When the gas-phase dissociative electron attachment e⁻ + MoCp2Br → MoCpBr + Cp⁻ is calculated with ωB97M-V//ωB97X-D3(BJ) (remark: not checked against measurements), the 0 K thermochemical threshold energy is 1.91 eV.
When the gas-phase dissociative electron attachment e⁻ + Pd(allyl)(NH2) → Pd(NH2) + allyl⁻ is calculated with ωB97M-V//ωB97X-D3(BJ) (remark: not checked against measurements; unsure, as CCSD(T) disagrees), the 0 K thermochemical threshold energy is 2.02 eV.
When the dissociative attachment process e + SbBr₃ → Br⁻ + SbBr₂ in the gas phase is calculated with CCSD(T)//ωB97X-D3(BJ) (remark: not checked against measurements), the 0 K thermochemical threshold energy is -0.55 eV.
When the gas-phase dissociative electron attachment e⁻ + SiH(NSi2H6) → Si(NSi2H6)⁻ + H is calculated with PBE0-D3(BJ)//ωB97X-D3(BJ) (remark: not checked against measurements), the 0 K thermochemical threshold energy is 2.05 eV.
When the gas-phase dissociative ionization e⁻ + SeMeCl → SeMe + Cl⁺ + 2 e⁻ is calculated with B2GP-PLYP-D3(BJ)//ωB97X-D3(BJ) (remark: not checked against measurements), the 0 K thermochemical threshold energy is 15.43 eV.
We ran CCSD(T)//ωB97X-D3(BJ) on the dissociative attachment process e + ReO₂Cl → O⁻ + ReOCl in the gas phase (remark: not checked against measurements; some of this molecule's thresholds have a large triples correction) and found that its 0 K thermochemical threshold energy is 5.45 eV.
When MoF₃Cl₂⁻ formation by electron attachment to gas-phase MoF₃Cl₃ with loss of a neutral chlorine atom is calculated with B2GP-PLYP-D3(BJ)//ωB97X-D3(BJ) (remark: not checked against measurements), the 0 K thermochemical threshold energy is -1.74 eV.
When the gas-phase dissociative electron attachment e⁻ + ReO3(OMe) → ReO3 + OCH3⁻ is calculated with B2GP-PLYP-D3(BJ)//ωB97X-D3(BJ) (remark: not checked against measurements), the 0 K thermochemical threshold energy is 2.89 eV.
We ran PBE0-D3(BJ)//ωB97X-D3(BJ) on the gas-phase dissociative electron attachment e⁻ + TiCp(NH2) → TiCp⁻ + NH2 (remark: not checked against measurements; a ground state's spin is unsure) and found that its 0 K thermochemical threshold energy is 3.81 eV.
When SiI₂⁻ formation by electron attachment to gas-phase SiOI₂ with loss of a neutral oxygen atom is calculated with B2GP-PLYP-D3(BJ)//ωB97X-D3(BJ) (remark: not checked against measurements), the 0 K thermochemical threshold energy is 3.77 eV.
When the gas-phase dissociative ionization e⁻ + ZrCpBr2 → ZrCpBr⁺ + Br + 2 e⁻ is calculated with B2GP-PLYP-D3(BJ)//ωB97X-D3(BJ) (remark: not checked against measurements), the 0 K thermochemical threshold energy is 10.88 eV.
When the MoOCl₂(OH₂)⁺ + O + 2e⁻ channel in electron ionization of gaseous MoO₂Cl₂(OH₂) is calculated with B2GP-PLYP-D3(BJ)//ωB97X-D3(BJ) (remark: not checked against measurements), the 0 K thermochemical threshold energy is 13.83 eV.